Calculated properties

| Compound | Symmetry | Functional | Remark | Energy of mixing from RbNaCdO2 and CsNaCdO2 in the C2/c structure [meV/atom] |
|---|---|---|---|---|
| ordered Cs₀.₅Rb₀.₅NaCdO₂ | C2, no. 5 | SevenNet-0 (machine-learned potential) | doubtful: the cell and its end members may not have kept one structure | 2.184 |